Calculated properties

Calculations on Fe_Si in β-N4Si3 (charge +1, spin 5/2, about Cs symmetry, nucleus: Si with 4 N at 1.71 to 1.76 Å, 3.23 Å from the atom with the most spin) with PBEsol on HSE06 geometries (remark: a state with opposed spins is lower; not HSE06's ground state; not a gapped ground state in this method) yield a local spin population from Voronoi analysis of 0.012 electrons.
With r²SCAN on HSE06 geometries, we obtain for the Sn_Si–O_i center in α-quartz O2Si in P3221, No. 154 (charge +2, spin 1, about C1 symmetry, nucleus: Si with 4 O at 1.56 to 1.92 Å, 2.77 Å from the atom with the most spin) a local spin population from Voronoi analysis of 0.020 electrons.
With hybrid DFT (HSE06), we obtain for Fe_Al in alpha-Al2O3 (charge -1, spin 2, about C1 symmetry, nucleus: Fe with 6 O at 1.95 to 2.16 Å, part of the defect and with the most spin) a local spin population from Voronoi analysis of 3.662 electrons, a s-orbital spin population in the atom's PAW sphere of 0.015 electrons, a site-projected net spin of p character (PAW sphere) of 0.023 electrons and a d-orbital spin population in the atom's PAW sphere of 3.597 electrons.
With DD-PBE0 on HSE06 geometries, we obtain for V_Si in zinc-blende GeSi (an ordered alloy, charge +1, spin 1/2, about C3v symmetry, nucleus: Si with 4 Ge at 2.40 Å, 4.68 Å from the atom with the most spin, mean of 3 alike) (remark: sensitive to the k-mesh) a local spin population from Voronoi analysis of 0.000 electrons.
Calculations on the V_C–H_i center in 4H-CSi (4H polytype, charge 0, spin 1/2, on the quasi-cubic site of C, about Cs symmetry, nucleus: Si with 4 C at 1.87 to 1.90 Å, 3.02 Å from the atom with the most spin, mean of 2 alike) with r²SCAN on HSE06 geometries yield a local spin population from Voronoi analysis of 0.012 electrons.
Calculations on the C_O–Si_Hf center in monoclinic HfO2 in P21/c, No. 14 (charge +3, spin 1/2, on the O site with 3 Hf at a mean 2.08 Å, about C1 symmetry, nucleus: Hf with 6 O at 2.02 to 2.23 Å and 1 C at 2.71 Å, 2.71 Å from the atom with the most spin) with PBEsol on HSE06 geometries yield a local spin population from Voronoi analysis of 0.077 electrons.
Calculations on V_Sn in cassiterite (O2Sn) (charge -2, spin 1, about Ci symmetry, nucleus: Sn with 6 O at 2.06 to 2.08 Å, 3.57 Å from the atom with the most spin, mean of 2 alike) with DD-PBE0 on HSE06 geometries (remark: this charge is never the stable one) yield a local spin population from Voronoi analysis of -0.001 electrons.
With hybrid DFT (HSE06), we obtain for Hf_i in Si (charge +2, spin 1, about C3v symmetry, nucleus: Si with 4 Si at 2.35 to 2.52 Å and 1 Hf at 2.78 Å, 2.78 Å from the atom with the most spin, mean of 3 alike) (remark: the ground state is unsure) a local spin population from Voronoi analysis of 0.081 electrons, a site-projected net spin of p character (PAW sphere) of 0.012 electrons and a d-orbital spin population in the atom's PAW sphere of 0.005 electrons.
Calculations on the F_O–V_Zn center in OZn (charge +1, spin 1, about Cs symmetry, nucleus: F with 3 Zn at 2.05 to 2.06 Å, part of the defect, 3.61 Å from the atom with the most spin) with r²SCAN on HSE06 geometries yield a local spin population from Voronoi analysis of 0.001 electrons.
Calculations on the F_O–V_Ga center in β-Ga2O3 in C2/m, No. 12 (charge +1, spin 3/2, on the Ga site with 4 O at a mean 1.84 Å and the O site with 3 Ga at a mean 1.91 Å, about Cs symmetry, nucleus: F with 2 Ga at 1.96 Å, part of the defect, 3.06 Å from the atom with the most spin) with r²SCAN on HSE06 geometries (remark: the ground state is unsure) yield a local spin population from Voronoi analysis of 0.003 electrons.
Calculations on Co_Ga in GaInO4Zn in P2/m, No. 10 (Ga and Zn ordered in rows, charge 0, spin 2, about Cs symmetry, nucleus: Co with 5 O at 1.87 to 2.16 Å, part of the defect and with the most spin) with DD-PBE0 on HSE06 geometries yield a local spin population from Voronoi analysis of 3.172 electrons.
Calculations on Ga on As's site in zinc-blende GaAs in F-43m (charge -1, spin 1/2, about C3v symmetry, nucleus: Ga with 3 As at 2.45 to 2.46 Å and 1 Ga at 2.55 Å, 2.55 Å from the atom with the most spin) with hybrid DFT (HSE06) yield a local spin population from Voronoi analysis of 0.233 electrons, a s-orbital spin population in the atom's PAW sphere of 0.038 electrons, a site-projected net spin of p character (PAW sphere) of 0.167 electrons and a d-orbital spin population in the atom's PAW sphere of 0.011 electrons.
Calculations on Mg_C in C in Fd-3m, No. 227 (charge +1, spin 3/2, about Td symmetry, nucleus: C with 4 C at 1.54 to 1.55 Å, 2.54 Å from the atom with the most spin, mean of 12 alike) with r²SCAN on HSE06 geometries yield a local spin population from Voronoi analysis of 0.012 electrons.
With hybrid DFT (HSE06), we obtain for V_P in InP (charge +2, spin 1/2, about C3v symmetry, nucleus: In with 4 P at 2.55 to 2.59 Å, 3.98 Å from the atom with the most spin, mean of 6 alike) (remark: this charge is never the stable one) a local spin population from Voronoi analysis of 0.005 electrons, a s-orbital spin population in the atom's PAW sphere of 0.001 electrons, a site-projected net spin of p character (PAW sphere) of 0.003 electrons and a d-orbital spin population in the atom's PAW sphere of 0.001 electrons.
Calculations on N_O in HfO4Zr in Pc, No. 7 (polar orthorhombic phase, Hf and Zr in alternate (001) planes, charge +2, spin 1/2, on the O site with 2 Hf and 1 Zr at a mean 2.11 Å, about C1 symmetry, nucleus: Hf with 6 O at 1.99 to 2.29 Å and 1 N at 2.10 Å, 2.1 Å from the atom with the most spin) with PBEsol on HSE06 geometries yield a local spin population from Voronoi analysis of 0.004 electrons.